First-principles data

Calculations on a N_S center in tetragonal PtS in P4₂/mmc ((001)-oriented, in-plane biaxial strain of -1%, 1 of 16 sites doped) with SevenNet-l3i5 (machine-learned potential) yield a ΔE_sub of 3.26 eV.
Calculations on an Ag_Ru center in tetragonal NbRuAl₂ in I-4m2 (site fraction 1/8) with DFT (PBEsol) yield a ΔE_sub of 1.51 eV.
Calculations on Ge substituting for P in B2NP in R3m (1 in 7) with DFT-LDA yield a ΔE_sub of 2.45 eV.
Calculations on a Mg_Cu center in hexagonal CaCuP in P6₃/mmc (site fraction 1/8) with DFT-LDA (remark: doubtful: it includes the strain energy of another functional's geometry) yield a ΔE_sub of 0.92 eV.
Calculations on a Te_Br center in rock-salt NaBr in Fm-3m (site fraction 1/16) with DFT (PBE) yield a ΔE_sub of 3.29 eV.
Calculations on a Bi_Sb center in tetragonal NbGeSb in P4/nmm (site fraction 1/8) with DFT (PBE) (remark: doubtful: it includes the strain energy of another functional's geometry) yield a ΔE_sub of 0.73 eV.
Calculations on a Bi_W center in hexagonal TiW₂CN₂ in P-6m2 (site fraction 1/8) with rev-vdW-DF2 (remark: doubtful: it includes the strain energy of another functional's geometry) yield a ΔE_sub of 7.92 eV.
Calculations on a Cd_Zn center (site 2 of 6) in trigonal Zn₆S₅Se in P3m1 (site fraction 1/18) with DFT-LDA (remark: doubtful: it includes the strain energy of another functional's geometry) yield a ΔE_sub of 0.54 eV.
With DFT (PBEsol), we obtain for a P_O center (site 3 of 3) in trigonal Na₁₄Mn₂O₉ in P-3 (site fraction 1/9) a ΔE_sub of 3.93 eV.
With r²SCAN+D3(BJ), we obtain for a P_Se center (next to 2 Nb and 1 W) in triclinic NbWS₃Se in P1 (site fraction 1/4) a ΔE_sub of 1.59 eV.
With DFT (PBEsol), we obtain for a Li_Zn center in orthorhombic Zn₂C in Pnnm (site fraction 1/16) a ΔE_sub of -0.63 eV.
With PET-OMat-S (machine-learned potential), we obtain for a Sc_Sn center in trigonal SnMoS₂Se₂ in P3m1 (site fraction 1/4) (remark: doubtful: it includes the strain energy of another functional's geometry) a ΔE_sub of -3.83 eV.
Calculations on a Si_Ga center (site 2 of 2) in monoclinic Ga₃Al₂As₅ in Cm (site fraction 1/9) with WC (remark: doubtful: it includes the strain energy of another functional's geometry) yield a ΔE_sub of 1.43 eV.
With SevenNet-l3i5 (machine-learned potential), we obtain for a B_C center (next to 2 Hf and 4 Zr) in monoclinic HfZr₄C₂N₃ in Cm (site fraction 1/6) a ΔE_sub of 0.78 eV.
Calculations on an Al_Zn center in monoclinic Mg₃Zn₂O₅ in C2/m (site fraction 1/6) with DFT (PBEsol) yield a ΔE_sub of -1.42 eV.
Calculations on an As_Ge center (next to 1 Ge and 3 Sn) in trigonal SnGeSi in P3m1 (site fraction 1/8) with r2SCAN meta-GGA yield a ΔE_sub of 0.24 eV.
With r²SCAN+rVV10, we obtain for a Bi_Ti center in trirutile Li₂TiF₆ (site fraction 1/4) a ΔE_sub of 8.22 eV.
With DFT (PBE), we obtain for a Fe_Sn center in rutile SnO₂ in P4₂/mnm (site fraction 1/8) (remark: doubtful) a ΔE_sub of 2.14 eV.
With PBE+D3(BJ), we obtain for S substituting for N (next to 3 Si) in Ge3Si3N8 in R3 (1 in 16) (remark: doubtful: it includes the strain energy of another functional's geometry) a ΔE_sub of 3.31 eV.
Calculations on an Al_C center in orthorhombic CSi₇ in Pmm2 (site fraction 1/4) with r2SCAN meta-GGA (remark: doubtful) yield a ΔE_sub of -0.21 eV.
Calculations on a Zr_Ta center (next to 4 Cd, 4 Sc and 4 Ta) in tetragonal Sc₃Ta₃Cd₂ in P-4m2 (site fraction 1/12) with DFT (PBE) yield a ΔE_sub of -0.25 eV.
Calculations on a Hf_Sr center in orthorhombic SrAg₂ in Imma (site fraction 1/8) with optB88-vdW (remark: doubtful: it includes the strain energy of another functional's geometry) yield a ΔE_sub of 2.66 eV.
With DFT-LDA, we obtain for an As_Ge center in rhombohedral GeSi₇ in R3 (site fraction 1/4) (remark: doubtful: it includes the strain energy of another functional's geometry) a ΔE_sub of 0.11 eV.
Calculations on a Sn_Si center (8-fold site) in orthorhombic Ca₅Si₃ in Fmmm (site fraction 1/12) with DFT (PBE) (remark: doubtful: it includes the strain energy of another functional's geometry) yield a ΔE_sub of -0.78 eV.